{"formula": "monoclinic strontium selenate", "sg": "#14", "case": "Sr-site Ba, on 1 of 4 sublattice sites", "xc": "HSE06", "lattice parameter a [angstrom]": 7.003, "unit-cell parameter b [angstrom]": 7.473, "lattice parameter c [angstrom]": 8.786, "average distance from the dopant site to its 9 nearest neighbors [angstrom]": 2.804, "relative change in mean atomic volume [%]": 3.572}
{"formula": "orthorhombic Cd2Hg2SeTe3", "sg": "#38", "xc": "r²SCAN", "lattice parameter a [angstrom]": 4.579, "unit-cell parameter b [angstrom]": 9.148, "lattice parameter c [angstrom]": 12.90}
{"formula": "tetragonal Y5Bi4S", "sg": "#87", "xc": "r²SCAN", "lattice parameter a [angstrom]": 9.746, "lattice parameter c [angstrom]": 6.217, "mass density [g cm⁻³]": 7.381, "mean nearest-neighbour (NN) spacing [angstrom]": 3.006, "smallest interatomic separation [angstrom]": 2.928}
{"formula": "orthorhombic MgCu2SnSe4", "sg": "#31", "case": "Cu-site Cd, on 1 of 8 sublattice sites", "xc": "r²SCAN", "lattice parameter a [angstrom]": 8.245, "unit-cell parameter b [angstrom]": 7.105, "lattice parameter c [angstrom]": 6.757, "average distance from the dopant site to its 4 nearest neighbors [angstrom]": 2.649, "relative change in mean atomic volume [%]": 2.925}
{"formula": "LaTiPO", "sg": "P4/nmm", "case": "S substituting for P, 1 in 8", "xc": "r²SCAN", "lattice parameter a [angstrom]": 4.084, "lattice parameter c [angstrom]": 8.999, "average distance from the dopant site to its 4 nearest neighbors [angstrom]": 2.493, "relative change in mean atomic volume [%]": -0.629}
{"formula": "orthorhombic In3Ga3As4Sb2", "sg": "#25", "xc": "r²SCAN", "lattice parameter a [angstrom]": 4.266, "unit-cell parameter b [angstrom]": 4.271, "lattice parameter c [angstrom]": 18.20}
{"formula": "tetragonal LaRhNiSi2", "sg": "#129", "xc": "r²SCAN", "lattice parameter a [angstrom]": 4.113, "lattice parameter c [angstrom]": 9.865, "mass density [g cm⁻³]": 7.098, "mean nearest-neighbour (NN) spacing [angstrom]": 2.538, "smallest interatomic separation [angstrom]": 2.368}
{"formula": "HfAuCuIn", "case": "slab cut parallel to the (110) plane, ~9 Å thick", "xc": "PBEsol", "lattice parameter a [angstrom]": 4.617, "unit-cell parameter b [angstrom]": 6.529, "mean nearest-neighbour (NN) spacing [angstrom]": 2.756, "height difference Δz between the highest and lowest atoms [angstrom]": 7.525}